- 1L HfS$_2$ sliding on 1L ZrS$_2$ in parallel orientation from AbC-AbC to AbC-BcA stacking, sites labeled bottom to top, uppercase for anions and lowercase for cations, strained to the same lattice parameter: optB86b-vdW (remark: not checked against measurements) peak interlayer shear stress (out of AbC AbC stacking) 479 MPa
- parallel bilayer BN on the sliding pathway with initial state Ab Bc and final state Ab Ca, with +4% biaxial strain applied, stacking notation starts at the bottom, capitals mark anions: optB86b-vdW (remark: not checked against measurements) peak interlayer shear stress 297 MPa
- MoSSe bilayer on the AbA BcB-to-AbA CaC sliding path, upper layer S-Mo-Se and lower layer Se-Mo-S (bottom to top), 8 GPa pressure applied perpendicular to the layers, first letter is the lowest site, anion sites in capitals: r²SCAN+rVV10 (remark: not checked against measurements) peak interlayer shear stress 1694 MPa, 2D elastic constant C11 of one layer 132.2 N/m, 2D elastic constant C12 of one layer 31.5 N/m
- antiparallel bilayer of GaSe-type InS on ZrSe2 sliding from AbC AccA to AbC BaaB stacking, sites labeled bottom to top, uppercase for anions and lowercase for cations, strained to the same lattice parameter: LDA (remark: not checked against measurements) peak interlayer shear stress (out of AbC AccA stacking) 409 MPa
- a bilayer of GaSe-type GaInSe2 (Se-In-Ga-Se from the bottom) on ZrSe2 sliding from AbC AbbA to AbC BccB stacking, sites lettered from the bottom, anions in capitals, strained to a common lattice: LDA (remark: not checked against measurements) peak interlayer shear stress (out of AbC AbbA stacking) 449 MPa
- an antiparallel bilayer of PtS2 sliding from AbC AcB to AbC BaC stacking, under a vertical pressure of 8 GPa, sites lettered from the bottom, anions in capitals: rev-vdW-DF2 (remark: not checked against measurements) peak interlayer shear stress 1832 MPa